DFT results

Q: What does PBE (five facets) give for the L1_2-type compound Rh<sub>3</sub>Ta at a richness in tantalum of 0.15?
A: The γ<sub>avg</sub> is 2.29 J/m², the spread of work function values is 315 meV and the average of the surface stress is 2.10 N/m.

Task: estimate the r2SCAN result for KHo(CO<sub>3</sub>)<sub>2</sub> in C2/c, no. 15.
Answer: formation energy -2.3 eV/atom